DFT results

a-Ga$_2$O$_3$, Ga atom (bonded to 4 O at 1.79 to 1.88 Å), defect-free, melt-quenched sample 1 / LAK on r2SCAN geometries (remark: such values missed their lab check; a learned potential made the glass) / ⁷¹Ga quadrupole coupling constant (C_Q): -13.5 MHz